r²SCAN+rVV10 gives a bilayer of GaSe-type GaInSe2 (Se-Ga-In-Se from the bottom) on SnSe2 midway between AbC AbbA and AbC BccB stacking (sites lettered from the bottom, anions in capitals, strained to a common lattice) (remark: not checked against measurements) an energy relative to AbC AbbA stacking of 18.48 meV per unit cell, an interlayer spacing between the facing atomic planes of 3.311 Å and an electrostatic potential step (vacuum above minus below) of -212.0 mV.
HSE06-D3(BJ) on r²SCAN+rVV10 geometries gives a parallel bilayer of GaSe-type AlSe on ZrS2 midway between AbC AbbA and AbC BccB stacking (sites lettered from the bottom, anions in capitals, strained to a common lattice) (remark: not checked against measurements; sensitive to the layer spacing, which this method didn't relax) an energy relative to AbC AbbA stacking of 28.77 meV per unit cell.
r²SCAN+rVV10 predicts that a bilayer of GaSe-type Ga2SSe (S-Ga-Ga-Se from the bottom) on HfS2 midway between AbC AbbA and AbC BccB stacking (sites lettered from the bottom, anions in capitals, strained to a common lattice) (remark: not checked against measurements) has an energy relative to AbC AbbA stacking of 18.69 meV per unit cell, an interlayer spacing between the facing atomic planes of 3.227 Å and an electrostatic potential step (vacuum above minus below) of 241.2 mV.
rev-vdW-DF2 predicts that a parallel bilayer of GaSe-type AlSe on PtSe2 midway between AbC AbbA and AbC BccB stacking (sites lettered from the bottom, anions in capitals, strained to a common lattice) (remark: not checked against measurements; sensitive to the choice of valence shells) has an energy relative to AbC AbbA stacking of 18.46 meV per unit cell and an interlayer spacing between the facing atomic planes of 3.246 Å.
HSE06-D3(BJ) on r²SCAN+rVV10 geometries predicts that a bilayer of GaSe-type Ga2SeTe (Te-Ga-Ga-Se from the bottom) on SnSe2 in AbC CaaC stacking (sites lettered from the bottom, anions in capitals, strained to a common lattice) (remark: not checked against measurements; sensitive to the layer spacing, which this method didn't relax) has an energy relative to AbC AbbA stacking of 146.76 meV per unit cell.